Simulation summary

monoclinic HfO2 (P2_1/c, No. 14), tin–nitrogen complex (Sn_Hf–N_i), charge state +2, C1 symmetry
functional: DFT (r2SCAN)
average distance between the defect N atom and 2 neighboring O atoms: 1.368 angstrom
total spin moment m_spin: 1 μB

third intermediate in the aqueous cleavage of the Si-O bond of Si(OH)2-O in the ring Si(OH)2O(Si(OH)2O)3 (a cluster model of SiO2) by HF, 3 further explicit waters, etchant at 1 mol/L, associative path; at this point: adduct
functional: ωB97M-V/SMD//B3LYP-D4
Wiberg bond order between the central Si and the leaving O: 0.31
intrinsic atomic orbital partial charge on the central silicon atom: 1.94 e
IAO atomic charge on the departing O atom: -0.86 e
Wiberg bond index of the newly formed Si–F bond: 0.54

polar orthorhombic (Pca21) Hf0.5Zr0.5O2 with Y on 12.5% of the cation sites and compensating vacancies on 3.12% of the O sites, stress-free, one quasi-random Hf14Zr14Y4O62 cell, single domain, axis 1 the long one and 3 along the polarization as counted from fluorite
functional: DFT (LDA)
remark: not checked against measurements
piezoelectric coefficient d31: 4.7 pm/V
piezoelectric coefficient d32: -3.9 pm/V
piezoelectric coefficient d15: 5.2 pm/V
piezoelectric coefficient d24: 14.8 pm/V

the aqueous conversion of [Cu(C7H6N2)(H2O)2]⁺ (distorted T-shaped, singlet, ligand bound by 1 ring N, protonated at ring N) to [Cu(C7H6N2)(H2O)]⁺ (linear, singlet, ligand bound by 1 ring N, protonated at ring N), balanced by liquid water; ligand, in any protonation state: benzimidazole
functional: PBE0-D3(BJ)/SMD//B3LYP-D4 with no outer waters
remark: not checked against measurements
standard Gibbs free energy change at 25 °C: -3.6 kJ/mol

the gas-phase dissociative ionization e⁻ + ZrI2 → ZrI + I⁺ + 2 e⁻
functional: CCSD(T)//ωB97X-D3(BJ)
remark: not checked against measurements; includes a large, rough spin-orbit shift; a ground state's spin is unsure
0 K thermochemical limit for the reaction: 14.22 eV

zinc-blende AlP (F-43m), B on P's site, charge -2, no free-carrier scattering, 1e20 defects/cm³
functional: HSE06 (partly with r2SCAN force constants) + T-matrix and Boltzmann transport
remark: the same calculation in r2SCAN missed its lab check on dopants that give free carriers; the defect's scattering is probably a little low
phonon thermal conductivity at 300 K with defect-induced force-constant changes but no mass difference: 88.7 W/m-K

bare Si(111), with adatoms and rest atoms (2×2), etch step Cl2(g) → 2 Cl (each on 1 Si) (Cl2 breaking its Cl-Cl bond), simulation cell with a 1.54 nm² cross-section parallel to the surface
functional: RPBE//r2SCAN+rVV10
remark: not checked against measurements
reaction energy referenced to the separated reactants: -4.67 eV

isolated H⁰–Rb⁰ atom pair, lowest-energy electronic state found
functional: scalar-relativistic r2SCAN
energy of the highest occupied orbital at an internuclear distance of 0.6 Å: -3.21 eV
energy of the highest occupied orbital at an internuclear distance of 0.7 Å: -2.46 eV
energy of the highest occupied orbital at an internuclear distance of 0.8 Å: -2.75 eV
energy of the highest occupied orbital at an internuclear distance of 0.9 Å: -2.79 eV
energy of the highest occupied orbital at an internuclear distance of 1 Å: -2.80 eV
energy of the highest occupied orbital at an internuclear distance of 1.1 Å: -2.66 eV

substitutional Al at a lattice site 3.9 Å below the stepped Ru(10-15) surface
functional: rev-vdW-DF2
Al height above the topmost atoms of the clean surface: -3.86 angstrom
displacement Δr of Al from its nominal lattice site: 0.03 angstrom
distance from the aluminum atom to its nearest ruthenium neighbor: 2.66 angstrom
Bader charge on Al: 1.84 e
maximum host-atom displacement Δr_max: 0.05 angstrom

gas-phase reaction Pt(iPr-amd)2 → Pt(iPr-amd) + iPr-amd, iPr-amd: N,N'-diisopropylacetamidinato
functional: PBE0-D3(BJ)
remark: not checked against measurements
DH_298 (bond dissociation enthalpy): 441.3 kJ/mol
ΔS_rxn at 298 K and 1 bar: 248 J/(mol K)

a-Si3N4 with 4.3 NH2/nm² and 4.3 NH/nm², reaction N-H* + PCl3 → N-PCl2* + HCl, cell footprint 1.16 nm², gas pressure set to 10 Pa
functional: transition-state theory on rev-vdW-DF2//r2SCAN+rVV10
remark: not checked against measurements; its edge-sharing tetrahedra may be unusually reactive; one patch of a glass that a learned potential made; the adsorbed by-product has given its proton to another atom; the slab has a lower form
EA (Arrhenius) for volatile product desorption at 250 °C: 1.09 eV
250 °C desorption rate constant of the gaseous product, as log10(k/s⁻¹): 5.7

HfZrO4 (Pc), vacancy of Zr next to interstitial H, polar orthorhombic phase, Hf and Zr in alternate (001) planes, charge -3, C1 symmetry
functional: DFT (r2SCAN)
d(H–O) at the defect: 0.967 angstrom
H···O distance from the defect H atom to the nearest acceptor it points toward: 2.323 angstrom
total spin moment m_spin: 0 μB

hexagonal RhSnY (P-62m, No. 189), r2SCAN lattice parameters and atomic positions
functional: r2SCAN with spin–orbit coupling
Sharvin conductance per unit area through the (0001) plane: 0.473 ×10¹⁵ S/m²
Sharvin conductance per unit area through the (10-10) plane: 0.285 ×10¹⁵ S/m²
Sharvin conductance per unit area through the (11-20) plane: 0.290 ×10¹⁵ S/m²
Sharvin conductance per unit area through the (10-11) plane: 0.434 ×10¹⁵ S/m²

aqueous [Ti(C6H5O7)(OH)3]²⁻ ion, octahedral, singlet, ligand bound by 1 alcohol O and 2 carboxyl O, protonated at carboxyl O; ligand, in any protonation state: citrate
functional: ωB97M-V/SMD//B3LYP-D4 with 12 explicit outer waters
Σq_IAO(outer H2O): -0.51 e

pristine TiN(100), surface Ti atom (bonded to 5 N, and to C of the adsorbate; level with the adsorbate-free surface's top heavy atom) beside intact adsorbed MeCHO, adsorbed at an areal density of 0.86/nm²
functional: RPBE ΔSCF on r2SCAN+rVV10 geometries
remark: its lab check passed, but had no case like this
Ti 2p3/2 CLS relative to the substrate component: 0.16 eV

paratellurite (O2Te), lithium at an interstitial site (Li_i)
functional: DFT (r2SCAN)
dNN(Li–O) at q = +1: 1.85 angstrom